First-principles data

| crystal | space group | system | method | remark | effective mass of electrons [mₑ] |
|---|---|---|---|---|---|
| KBiSTe | R3m | - | r2SCAN | - | 0.20 |
| GaAlSeS | P3m1 | - | N12-SX | - | 0.56 |
| LiTlCl4 (lithium thallium chloride) | C2/m | - | HISS | - | 0.57 |
| MgMn2Cl6 (magnesium manganese chloride) | C2/m | - | rVV10 | not the ground state | 1.83 |
| KGaSe2 (potassium gallium selenide) | C2/c | - | r2SCAN | doubtful | 0.97 |
| WMo2SSe5 | Cm | - | LDA | doubtful | 0.57 |
| CuCd2GaTe3S | Cm | - | PBEsol | - | 0.05 |
| Cd2Mg3ZnO6 (cadmium magnesium zinc oxide) | Cm | - | PBEsol | - | 0.25 |
| Zn5S2Te3 | I-4m2 | - | r2SCAN | - | 0.14 |
| BaBF5 | Amm2 | - | r2SCAN | - | 0.57 |
| MgHgZn2Te4 (magnesium mercury zinc telluride) | I-4 | - | r2SCAN | - | 0.11 |
| MgMn2O8 (magnesium manganese oxide) | P-3m1 | - | HSE06+D3 | doubtful: it relaxed to a cell whose proportions differ from the given one's by over 8% | 3.82 |
| K2TeI4 | I4/mmm | - | AM05 | - | 0.49 |
| HgB2SnO6 | R-3 | - | LDA | - | 0.43 |
| SrTeH6 | C2/m | - | LDA | doubtful | 0.22 |
| MgTl2SiSe4 | I-42m | - | LDA | doubtful: the gap is so narrow that the bands may be inverted | 0.26 |
| CdCl2-type nickel dioxide | - | sheet, 2-layer | LAK | - | 0.86 |
| HfSn2S4Se2 | C2/m | sheet, 2-layer | HSE12s | - | 0.60 |
| Cs8K2Cu2O4TeS | I4/mmm | - | GAM | - | 0.46 |
| zircon-type yttrium arsenate | - | - | LDA | - | 0.48 |
| LiZnCl3 (lithium zinc chloride) | Cmc21 | sheet, 3-layer | vdW-DF3-opt2 | - | 0.43 |
| CdHg2ZnS4 (cadmium mercury zinc sulfide) | P3m1 | - | optB88-vdW | doubtful: the gap is so narrow that the bands may be inverted | 0.04 |
| InGa5Te4S2 | Cm | sheet, 1L | rVV10 | - | 0.30 |
| CsTiSeS2 | P-1 | - | AM05 | - | 1.30 |